Q: What does DD-RSH-CAM give for orthorhombic CO₂ (carbon dioxide) [Pbcn]?
A: The calculated lowest direct band-gap energy E_dir is 12.40 eV.

Q: What does r2SCAN+rVV10 give for monoclinic C₁₀H₈N₂ [P2₁/c] (3 GPa)?
A: The calculated lowest direct band-gap energy E_dir is 3.040 eV.